First-principles data

orthorhombic Sr2PdO3(001)/cubic GaAs(111)B by r2SCAN+rVV10 → W_sep 1.04 J m⁻², shortest interfacial contact distance 1.82 Å, interface dipole Δ -2.00 eV
Fm-3m PrH2(111) on Pnnm Bi2O2S(021) by r2SCAN+rVV10 → shortest interfacial contact distance 2.42 Å, interface dipole Δ -0.437 eV